Formula  Space group  Case  Theory  DOS near EF (about ±0.4 eV) [states/eV per atom]
ThAu2Al2  P4/nmm  La substituting for Th, 10% La  r2SCAN+D3(BJ)-ATM  0.413